a shorted metal-ferroelectric-metal structure of Pca2_1 Hf$_{0.5}$Zr$_{0.5}$O$_{2}$(001) with Ti-terminated TiN(111) as top and bottom electrodes (8 cation planes thick, ordered alloy, rock-salt TiN strained to fit the film, abrupt single-domain model, polarization counted from cubic fluorite, with Nb in place of the metal of the electrode's first plane at its top interface, polarized away from the top interface, planes counted from the interface that the polarization points away from) was studied in r2SCAN+rVV10 (remark: not checked against measurements; the film became distorted at an interface), where its average cation charge from Bader analysis in cation layer 1 equals 2.28 e, its average cation charge from Bader analysis in cation layer 2 equals 2.67 e, its average cation charge from Bader analysis in cation layer 3 equals 2.67 e, its average cation charge from Bader analysis in cation layer 4 equals 2.67 e, its average cation charge from Bader analysis in cation layer 5 equals 2.67 e and its average cation charge from Bader analysis in cation layer 6 equals 2.63 e.
the reaction Zr(CH3O)(CH3)* → Zr(CH3)* + CH3O* on Si-terminated ZrSi2(021) (axes c < a < b) was studied in optB88-vdW//rev-vdW-DF2 (remark: this method puts whole depositions too far uphill), where its reaction energy relative to isolated adsorbed species, without coadsorbate interactions equals 0.12 eV.
Within r2SCAN+rVV10, the reaction B-O + HBr → B-Br + H-O of one molecule with one B-O bond in BPSG oxide with atomic ratios B/Si = 3/14 and P/Si = 2/14 (simulation cell Si$_{28}$B$_{6}$P$_{4}$O$_{75}$) (one representative bond, r = 1.36 Å, attacked atom B (neighbors O ×3), leaving atom O (neighbors B ×1, Si ×1, bond angle 137°)) (remark: this method missed its lab check on reaction energies; the glass is a bond-switching model; the attacked bond doesn't fully break) is found to have a net reaction energy E$_{rxn}$ (reference: molecule in vacuum and empty glass matrix, negative values favorable) of 0.42 eV.
Within LC-ωPBE-D3(BJ)/SMD//B3LYP-D4, aqueous OH⁻ cleavage of the Si-Sb bond of the Si(OH)$_{3}$-SbH$_{2}$ cluster, a model of antimony-doped silicon (with 3 extra explicit water molecules and 1 M etchant, via an associative route) (remark: this method missed its lab check) is found to have a ΔG‡(25 °C, largest rise from reactants or any earlier minimum) of 54.4 kJ mol⁻¹ and a log10 of the Eyring rate constant per bond (s⁻¹) at 25 °C and 1 M etchant of 3.3.
CHCCHCHCCH adsorbed on Rh(100) was studied in detailed balance with unit sticking on rev-vdW-DF2 (remark: this method missed its lab check on binding energies), where its log10 of the rate constant for desorption in s⁻¹ at 200 °C equals -50.0, its log10 of the rate constant for desorption in s⁻¹ at 300 °C equals -37.6 and its log10 of the rate constant for desorption in s⁻¹ at 400 °C equals -29.0.
Within r2SCAN, ruthenium interfacial diffusion at the coincidence-lattice interface of Rh(111) against Si$_{3}$N$_{4}$(0001) in its β phase (near-coincidence 25:3 cell, rotated through 30°, Si$_{3}$N$_{4}$ layer under 2% and 2% in-plane strain) (remark: this method missed its lab check; an idealized interface) is found to have a relative stability of substitutional Ru (energy above the lowest-energy Ru state there) of 0.00 eV, a substitutional ruthenium–rhodium vacancy pair energy relative to the most stable ruthenium state there of 0.73 eV and an interstitial or interstitialcy Ru defect energy, with the most stable Ru state there as zero of 1.38 eV.
Interstitial potassium in wurtzite cadmium selenide (P6$_{3}$mc, No. 186) was studied in r2SCAN+rVV10 with HSE06 band edges (remark: a lower state may be missing), where its q$_{max}$ (stable charge states) equals 1 e and its lowest stable charge state equals 0.00 e.
The recoil ejection of Ti from the surface of pristine TiC(100) (momentum imparted along the outward normal to Ti lying 0.10 Å below the uppermost atom and held to the surface by 5 Ti-C bonds, 0.75 nm² surface cell at 0 K) was studied in r2SCAN molecular dynamics (remark: not checked against measurements; the free atom's calculated spin isn't the real one's), where its estimated residual outward kinetic energy of Ti after escape, for a recoil energy of 16.11 eV equals 0.10 eV, its estimated residual outward kinetic energy of Ti after escape, for a recoil energy of 17 eV equals 0.85 eV and its estimated residual outward kinetic energy of Ti after escape, for a recoil energy of 19.14 eV equals 3.23 eV.
Within PBEsol on r2SCAN geometries, tantalum diffusion via vacancies in hexagonal niobium nitride (NbN) (P$\bar{6}$m2, No. 187) (Nb sublattice, paired with V_Nb, rich limits at the elemental references or the onset of spontaneous vacancy formation, other compounds not considered) (remark: the same calculation in r2SCAN missed its lab check; diffusion in real samples may be far faster) is found to have an E$_{a}$ for diffusion, equilibrium c$_{v}$, Nb-rich of 6.87 eV and an E$_{a}$ for diffusion, equilibrium c$_{v}$, N-rich of 4.21 eV.
a lone Nb adatom at a square-microfaceted A step on Re(0001) was studied in transition-state theory on RPBE with r2SCAN+rVV10's prefactor (remark: the same calculation in r2SCAN+rVV10 missed its lab check on barriers), where its hopping rate per path for step descent at 25 °C equals 0.030 s⁻¹, its hopping rate per path for step descent at 100 °C equals 19 s⁻¹, its hopping rate per path for step descent at 250 °C equals 30000 s⁻¹ and its hopping rate per path for step descent at 400 °C equals 1.7e+06 s⁻¹.
The band of the C-C stretch of CH3 bonded to C (the 3rd highest in wavenumber of 3 such; 2 modes per cell) at the reacting site after the step Si-H* + Mo(NtBu)2(NMe2)2 → Si-Mo(NtBu)2(NMe2)* + HNMe2 on H-passivated Si(100)-2×1 surface made up of H–Si–Si–H dimers (A$_{cell}$ = 1.2 nm²) was studied in PBEsol (remark: the product may have lower forms), where its average length of the stretching bonds equals 1.531 angstrom.
Within r2SCAN, an O atom (bonded to 3 In and 1 Ga; 3.72 Å from the defect) at interstitial H (charge +1; as a hydroxyl; nearest metals In at 2.3 Å, In at 2.6 Å, In at 2.7 Å, In at 2.7 Å and Ga at 3.0 Å) in amorphous In-Ga oxide (In:Ga = 2:1) (remark: not checked against measurements; a learned potential made the glass; without the cell's charged background, about 0.2 eV higher per unit of positive charge; with the core hole its sign may differ) is found to have an O 1s binding energy shift without final-state effects, relative to the O average in the defect-free film of 0.19 eV and an initial-state O 1s core-level shift (CLS) from the same atom's binding energy in the pristine structure of 0.22 eV.